At the PBEsol level, Au₃Mn₅ (P4/mmm) (remark: not the ground state) shows a mean density of states in a window of roughly ±0.2 eV centred on E_F of 0.755 states/eV per atom, a spin polarisation of the electronic states near the Fermi level of 2.61 %, a shear modulus (VRH average) of 54.98 GPa, a Hill Young's modulus E_H of 145.8 GPa, an elastic modulus C11 of 202.5 GPa and an elastic modulus C12 of 87.97 GPa.
According to PBEsol, Ti₃Ge₂SiN₈ (R3m) has a formation energy from the elements of -0.9 eV atom⁻¹.
According to rVV10, ordered ScTeCl₀.₅Br₀.₅ (Cm) has a formation energy from the elements of -1.5 eV atom⁻¹.
At the rev-vdW-DF2 level, ordered ReSe₁.₂₅Te₀.₇₅ (P3m1) (remark: doubtful: it relaxed to a cell whose proportions differ from the given one's by over 8%) shows a mean density of states in a window of roughly ±0.4 eV centred on E_F of 0.851 states/eV per atom.